r²SCAN+rVV10 predicts that AgPd3Cl8 (space group C2/m) has an energy separation to the next valence band of the same spin of 0.11 eV.